formula; space group; case; method; result; experiment
Co2Al2PbSi; Imma; -; GAM; "density of states N(E) averaged over approximately EF ± 0.4 eV 0.454 states/eV per atom; degree of spin polarisation around EF 2.00 %; largest local magnetic moment (spin contribution) 0.602 μB"; -
Ta2NiAl3; P63/mmc, no. 194; at 20 GPa; GGA-PBEsol; density of states N(E) averaged over approximately EF ± 0.4 eV 0.396 states/eV per atom; -
Ca2ZnNiRu; Cm, no. 8; -; r2SCAN+rVV10; "density of states N(E) averaged over approximately EF ± 0.4 eV 0.479 states/eV per atom; degree of spin polarisation around EF -9.21 %; largest local magnetic moment (spin contribution) 0.625 μB; energy of mixing ΔE_mix (reference states: Ca2ZnNi2 and Ca2ZnRu2, both in space group Immm) 31.17 meV/atom"; -
NiCu; Pmmn, no. 59; -; r2SCAN+rVV10; "density of states N(E) averaged over approximately EF ± 0.4 eV 0.898 states/eV per atom; degree of spin polarisation around EF -61.55 %; largest local magnetic moment (spin contribution) 0.573 μB"; -
Sn2Ge5C; Cmm2, no. 35; -; HSE; density of states N(E) averaged over approximately EF ± 0.4 eV 0.084 states/eV per atom; -
CPb3; P3m1, no. 156; -; DFT-LDA; density of states N(E) averaged over approximately EF ± 0.4 eV 0.400 states/eV per atom; -
Pd2Ag2Ga; Fmmm, no. 69; -; r2SCAN-L; density of states N(E) averaged over approximately EF ± 0.4 eV 0.284 states/eV per atom; -
CoGaGe; P4/nmm, no. 129; -; GGA-PBEsol; "density of states N(E) averaged over approximately EF ± 0.4 eV 0.471 states/eV per atom; degree of spin polarisation around EF 9.13 %; largest local magnetic moment (spin contribution) 0.513 μB"; -
Mn3Si; Pm-3n, no. 223; -; GGA-PBEsol; "density of states N(E) averaged over approximately EF ± 0.4 eV 1.404 states/eV per atom; degree of spin polarisation around EF 25.76 %; largest local magnetic moment (spin contribution) 0.540 μB"; Mn3Si (D0_3, Fm-3m): ordered moment 0.19 μB (for Mn, 4.2 K, B/D sites)
Cr8Al3C; P422, no. 89; -; AM05; density of states N(E) averaged over approximately EF ± 0.4 eV 0.942 states/eV per atom; -
Sc4PdAu3Ag4; Imm2; -; HSEsol; "density of states N(E) averaged over approximately EF ± 0.4 eV 0.330 states/eV per atom; energy of mixing ΔE_mix (reference states: ScAuAg and ScPdAg, both in space group I4mm) -2.472 meV/atom"; -
Ru3RhSn8; P422, no. 89; -; HSE; density of states N(E) averaged over approximately EF ± 0.4 eV 0.397 states/eV per atom; -